r²SCAN+U gives NaFe2F6 (Pc, #7) a largest local moment of 4.06 Bohr magnetons, a volume magnetization μ_0M of 0.10 T and an energy gain of the FM state over the most stable alternative spin configuration of -69 meV per magnetic atom.

HSE predicts that Ba2HgPdO4 (P4/mmm) has a calculated energy gap of 0.7 eV.

r²SCAN+rVV10 predicts that Ca4CrSe5 (C2/m, #12) has an atomic volume of 24 Å³/atom.

r²SCAN+U predicts that NaLaMn2O6 (R32, #155) has a calculated lowest direct bandgap of 1.23 eV.

GGA-PBE gives Li2SrTiSe4 (Fddd) a formation energy from the elements of -1.4 eV per atom.

r²SCAN predicts that Be2BO2(BO3) (Ima2) has a mass per unit volume of 2.62 g/cc and a cohesion energy of 6.55 eV per atom.

r²SCAN+U predicts that MnAs2O7 (R-3) has an atomic volume of 14 Å³/atom.

r²SCAN gives CaNiIr4 (P-6m2, #187) a net magnetization of 0.0 μB per atom.